Computed values

monoclinic ZrO2 [P2_1/c], nearest-neighbor La(Zr)–Ti(Zr) pair, spin-1/2 center with charge -2 and roughly C1 symmetry by r²SCAN on HSE06 geometries => total spin population on the La atoms 0.00 electrons, total spin population on the O atoms 0.08 electrons, total spin population on the Ti atoms 0.86 electrons, total spin population on the Zr atoms 0.05 electrons